Compound & Space group & System & Theory & Remark & Result \\
\hline
Ba2RuO2Se2 & C2/m & - & r²SCAN & - & volume 22.2 Å³ per atom \\
Ba$_6$Zn$_2$HgIn$_3$ & Immm & - & MACE-MPA-0 (machine-learned potential) & - & volume 37.3 Å³ per atom \\
TiGa(001) surface & I4$_1$/amd & 9.6 Å slab & SCAN+rVV10 & - & density of states within about 0.2 eV of the Fermi level 0.733 states/eV per atom \\
Ir$_2$ZnAl & P4/mmm & $\mathrm{Al_{Zn}}^{×}$ center, supercell size: 32 atoms & r²SCAN & - & mean outward shift of the defect site's first shell of neighbours -0.022 Å; largest shift of a host atom 0.022 Å \\
TaPdZn$_2$(110) surface & P4/mmm & 8.1 Å slab & r²SCAN & - & surface energy 1.85 J/m² \\
Rb2ReI6 & Fm-3m & (111) surface, 6.5 Å film & r²SCAN & not the ground state & computed band gap 1.65 eV \\
beta-RuP4 & P-1 & - & MGGAC & - & median energy of the optical transitions 4.909 eV \\
CoNi$_2$Cu$_2$ & P-3m1 & - & r²SCAN & - & density of states within about 0.2 eV of the Fermi level 0.776 states/eV per atom; spin polarisation near the Fermi level -62.23 %; largest spin moment on one atom 1.972 μB \\
wurtzite-stannite Cu2ZnGeS4 & Pmn21 & Br substituting for S (site 2 of 3), 1 in 16 & HSE & - & substitution energy 1.25 eV \\
IrNiCu$_2$(110) surface & P4mm & 9.2 Å slab & MGGAC & - & work function 5.01 eV \\
Mg$_2$Cd$_2$HgTe$_5$ & Cm & $\mathrm{I_{Te}}$ center (next to 2 Hg and 2 Mg), substituted fraction x = 1/15 & r²SCAN & - & substitution energy 0.57 eV \\
post-perovskite NaCoF$_3$(110) surface & - & 8.5 Å slab & r2SCAN+rVV10 & doubtful: it includes the strain energy of another functional's geometry & surface energy 0.83 J/m² \\
AsS$_2$ & P2$_1$ & $\mathrm{Ir_{As}}$ center (site 3 of 4), substituted fraction x = 1/8 & r2SCAN+rVV10 & - & substitution energy 0.66 eV \\
LiSrP & P-6m2 & - & LDA & - & computed smallest direct gap 0.953 eV \\
PtCu$_5$Ni & P1 & - & EAM (force field) & - & bulk modulus 157 GPa \\
Sr2LuBiO6 & C2/m & - & HISS & - & computed widest gap near the Fermi level 4.293 eV; computed gap between filled and empty levels 4.293 eV \\
Cd$_5$S$_3$Se$_2$(010) surface & Imm2 & 10.5 Å slab & r2SCAN+D4 & doubtful: it includes the strain energy of another functional's geometry & surface energy 0.46 J/m² \\
Al3PO7 & R3m & neutral H interstitial, 33-atom cell & r²SCAN & - & largest shift of a host atom 0.192 Å \\
Cu$_4$Al$_3$GaO$_8$ & C2/m & - & SevenNet-l3i5 (machine-learned potential) & - & transverse speed of sound in a polycrystal 3.587 km/s; elastic Debye temperature 546.4 K \\
Ba$_2$PdCuP$_2$(11-20) surface & P-6m2 & 4.2 Å slab & GGA-PBEsol & - & surface energy 0.84 J/m² \\
VPt$_3$S$_3$Se$_5$ & Cm & - & HSE06+D3(BJ) & - & computed band gap 0.00 eV \\
NaLiSn$_2$Br$_6$ & R3 & $\mathrm{Al_{Sn}}$ center (site 1 of 2), substituted fraction x = 1/6 & LDA & - & computed gap between filled and empty levels 0.636 eV \\
K$_2$LaReN$_4$(100) surface & I-4 & 15.2 Å slab & r2SCAN+SOC & - & ionization potential 3.68 eV \\
VSi$_2$ & I4/mmm & $\mathrm{Sn_{Si}}$ center, substituted fraction x = 1/18 & r²SCAN & - & density of states within about 0.4 eV of the Fermi level 0.412 states/eV per atom \\
BiInO$_3$ & R3c & $\mathrm{Ga_{In}}$ center, substituted fraction x = 1/8 & HSE & - & computed widest gap near the Fermi level 4.311 eV; computed gap between filled and empty levels 4.311 eV \\
Mg$_3$Zr$_2$ & R-3m & $\mathrm{Ti_{Zr}}$ center, substituted fraction x = 1/14 & GGA-PBEsol & - & substitution energy 0.15 eV \\
Fe14CoNi & Cmmm & neutral Fe vacancy (site 2 of 6), 32-atom cell, from the pure elements & PET-OMat-S (machine-learned potential) & - & formation energy 2.12 eV \\
LuCuAl(10-10) surface & P-62m & 6.0 Å slab & HSE & doubtful & density of states within about 0.2 eV of the Fermi level 0.695 states/eV per atom \\
PrAlH$_6$(11-20) surface & R-3m & 6.3 Å slab & HSE & - & computed band gap 3.38 eV \\
MnCr$_2$O$_8$ & P-3 & - & HISS & - & hole mass (harmonic mean over directions) 4.322 m_e; largest spin moment on one atom 2.711 μB \\
KLaTi$_2$O$_6$ & P4/mmm & $\mathrm{Sb_{Ti}}$ center, substituted fraction x = 1/8 & r²SCAN & - & lattice constant a 3.928 Å; lattice constant c 7.853 Å; mean distance from the doped site to its 6 nearest neighbours 1.963 Å; change in volume per atom 1.294 % \\
Sr2SiO4 & Fddd & (001) surface, 6.4 Å film & PBEsol+D3(BJ) & - & electron affinity 2.00 eV \\